Calculated properties

## Zn4CaO5 [C2/m, #12]
DD-RSH-CAM results
calculated lowest direct bandgap: 4.557 eV

## In3BP4 [P-4m2, #115], using the Ga3BP4 cell parameters
r2SCAN+rVV10 results
remark: doubtful: the gap is so narrow that the bands may be crossed or inverted
calculated lowest direct bandgap: 0.033 eV

## SnLa2PbO6 [R3, #146]
DFT-HSE06 results
calculated lowest direct bandgap: 3.958 eV

## Sc4Ga3N7 [R3m]
GW (G₀W₀@r2SCAN) results
calculated lowest direct bandgap: 2.285 eV

## Ge3TiO8 [Pmmm, #47], using the Ge3SiO8 cell parameters
AK13 results
calculated lowest direct bandgap: 2.165 eV

## ZrAs2O6F2 [P-3m1, #164], P = 4 GPa
GW (G₀W₀@HSE06) results
calculated lowest direct bandgap: 7.055 eV

## NaH (sodium hydride) [R3m, #160]
M06-2X results
calculated lowest direct bandgap: 6.586 eV

## chalcopyrite CuInSe2 [I-42d], at 2 GPa
r2SCANh results
calculated lowest direct bandgap: 0.710 eV
experiment: CuInSe2 (chalcopyrite, I-42d) at ambient pressure: band gap 1.02 eV (300 K)

## Sn3HfS3Se5 [P3m1, #156]
DFT (LDA) results
calculated lowest direct bandgap: 0.770 eV

## HgCd3Se3Te [P3m1], on the lattice of HgZn3Se3Te
DFT-r2SCAN results
calculated lowest direct bandgap: 0.250 eV

## Be3HgS2Se2 [Pmm2, #25], (001)-plane biaxial strain: -1.6%
GW (G₀W₀@PBE) results
calculated lowest direct bandgap: 2.420 eV

## AlCoVLi [F-43m, #216], +2.4% biaxial strain parallel to (001), zero out-of-plane strain
DFT-HSE06 results
calculated lowest direct bandgap: 1.233 eV
elastic strain energy: 14.62 meV per atom
avg. in-plane stress (+ = tension): 8.037 GPa

## wurtzite CdSe [P63mc], -1.5% biaxial strain in the (0001) plane
optB86b-vdW results
calculated lowest direct bandgap: 0.452 eV
experiment: unstrained CdSe (P63mc): band gap 1.8 eV (0 K)

## ordered Ga0.5Al0.5P0.75Sb0.25 [R3m, #160]
SCAN results
remark: doubtful: the gap is so narrow that the bands may be crossed or inverted
calculated lowest direct bandgap: 0.092 eV

## SnHf2S3Se3 [P3m1, #156]
B3LYP+SOC results
calculated lowest direct bandgap: 1.934 eV

## RbTaSCl4 [C2]
HSE06+D3 results
calculated lowest direct bandgap: 3.870 eV